Computed values

Compound, Space group, Method, Remark, Orientationally averaged effective hole mass (harmonic average) [m_0]
As2S2Se, R3m, rev-vdW-DF2, doubtful, 0.559